We ran r²SCAN+rVV10 on a C atom (in C8H24N4O3Ta; bonded to 2 H, N and O) of the adsorbed product of the step O-Ta(NMe2)4* + O3 → O-Ta(NMe2)3(NMeCH2-OOOH)* (earlier: Ta(NMe2)5 binds at O-H and loses NMe2 as HNMe2) on hydroxylated α-cristobalite SiO2(101) (single silanols, 4.9 OH/nm²) (areal coverage of 0.61 per square nanometer) (remark: the product may have lower forms) and found that its r(C-H) is 1.09 Å, its r(C-N) is 1.43 Å, its r(C-O) is 1.47 Å and its vertical offset Δz from the highest non-H atom of the pre-adsorption surface is 1.4 Å.
When a C atom (in C4H11O3P; bonded to 3 H and C) of reacted BuPO3H2 (bonded to the surface, from which Cl came loose) on Cl-covered Si(100)-p(2×1) with all dimers doubly occupied (one Cl per dimer Si) (areal coverage of 0.42 per square nanometer) is calculated with r²SCAN+rVV10 (remark: other products may be lower), the r(C-H) is 1.09 Å, the C–C bond length is 1.52 Å and the vertical offset Δz from the highest non-H atom of the pre-adsorption surface is 3.4 Å.